Calculated properties

a-In-Zn-O (cation ratio In:Zn = 5:1), In atom (bonded to 6 O; 3.46 Å from the defect) at interstitial H (charge -1; as H on metal; nearest metals In at 1.7 Å, In at 2.5 Å, In at 3.1 Å, In at 3.3 Å and In at 3.4 Å)
functional: LAK on r²SCAN geometries
remark: such values missed their lab check, which had only other elements; a learned potential made the glass; usually not the lowest form at this charge; includes a lasting rearrangement of the glass
¹¹⁵In C_Q: 257 MHz

a-In-Ga-O (cation ratio In:Ga = 2:1), In atom (bonded to 6 O; 2.15 Å from the defect) at an O vacancy (charge +2; the missing O was bonded to 4 In; nearest metals In at 2.1 Å, In at 2.2 Å, In at 2.4 Å, In at 2.7 Å and In at 3.2 Å)
functional: LAK on r²SCAN geometries
remark: such values missed their lab check, which had only other elements; a learned potential made the glass
¹¹⁵In C_Q: -281 MHz